## rhombohedral Sc$_{8}$Si$_{3}$Te$_{4}$Se (R$\bar{3}$m)
DFT-r2SCAN results
product of resistivity and electron mean free path along the least favourable axis: 35.1 ×10⁻¹⁶ Ω m²

## Ti10Ge3As3 (P-62m)
DFT-r2SCAN results
per-atom electron population of the occupied As(4s) states: 1.5
band center ε_4s − E$_{F}$ of occupied As states: -12.37 eV
per-atom electron population of the occupied As(4p) states: 3.8
band center ε_4p − E$_{F}$ of occupied As states: -4.47 eV

## tetragonal Sr$_{3}$BO$_{5}$ (I4/mcm)
DFT-r2SCAN results
J$_{s}$: 0.098 T
spin polarization at the Fermi level: -99 %

## tetragonal strontium oxyorthosilicate (P4/ncc)
DFT-r2SCAN results
energy offset between the first and second valence bands: 0.00 eV

## tetragonal MgHfPt$_{6}$ (P4/mmm)
DFT-r2SCAN results
bulk modulus K: 227 GPa

## tetragonal SrHfN$_{2}$ (I$\bar{4}$2d)
DFT-r2SCAN results
average volume per atom: 17.6 Å^3/atom

## Y3Co2In (P4/mmm)
DFT-r2SCAN results
J$_{s}$: 0.11 T
spin polarization at the Fermi level: 11 %

## tetragonal C$_{20}$H$_{8}$O$_{6}$ (I4$_{1}$md)
r2SCAN+rVV10 results
effective mass of holes in the a–b plane: 4.2 mₑ
hole mass parallel to the c-axis: 8.2 mₑ

## monoclinic OsSbSe (P2$_{1}$/c)
r2SCAN shifted to the HSE06 gap results
refractive index along the a axis at 589 nm: 4.61
index of refraction at 589 nm for light polarized perpendicular to the ab-plane: 5.05
refractive index along the b axis at 589 nm: 5.54

## orthorhombic lanthanum copper oxide (Cmce)
DFT-HSE06 results
max abs(m) in Cu atomic spheres: 0.68 μB
expt.: ordered moment = 0.5 μB (for Cu, approximate)

## orthorhombic La$_{3}$Ag$_{3}$Ga$_{2}$ (Cmcm)
DFT-r2SCAN results
distance between the nearest silver and gallium atoms: 2.66 Å
distance between the nearest lanthanum and silver atoms: 3.20 Å

## monoclinic VRu$_{3}$Ir (P2$_{1}$/m)
DFT-r2SCAN results
J$_{s}$: 0.075 T
spin polarization at the Fermi level: 15 %